ordered AlSb0.5P0.5 (space group I-42d, no. 122) was studied in r2SCAN and r2SCAN+rVV10 (remark: signs depend on the cell's orientation), where its electrons' part of the Pockels coefficient (r41) equals 1.41 pm/V and its electrons' part of the Pockels coefficient (r63) equals 1.41 pm/V.

Ga5P3STe2 (space group Pmm2, no. 25) was studied in r²SCAN (remark: signs depend on the cell's orientation), where its electrons' part of the Pockels coefficient (r51) equals 2.69 pm/V, its electrons' part of the Pockels coefficient (r23) equals -3.31 pm/V, its electrons' part of the Pockels coefficient (r42) equals -3.45 pm/V, its electrons' part of the Pockels coefficient (r13) equals 2.60 pm/V and its electrons' part of the Pockels coefficient (r33) equals 0.46 pm/V.

BiMgPSr2 (space group Cmc2_1, no. 36) was studied in r2SCAN and r2SCAN+rVV10 (remark: signs depend on the cell's orientation), where its electrons' part of the Pockels coefficient (r23) equals 0.92 pm/V, its electrons' part of the Pockels coefficient (r42) equals 0.97 pm/V, its electrons' part of the Pockels coefficient (r51) equals -0.75 pm/V, its electrons' part of the Pockels coefficient (r33) equals -0.01 pm/V and its electrons' part of the Pockels coefficient (r13) equals -0.69 pm/V.

Within r²SCAN, AlS5ScSr2 (space group Cmc2_1, no. 36) (remark: signs depend on the cell's orientation) is found to have an electrons' part of the Pockels coefficient (r42) of -0.59 pm/V, an electrons' part of the Pockels coefficient (r23) of -0.57 pm/V, an electrons' part of the Pockels coefficient (r13) of 0.48 pm/V, an electrons' part of the Pockels coefficient (r51) of 0.52 pm/V and an electrons' part of the Pockels coefficient (r33) of -0.28 pm/V.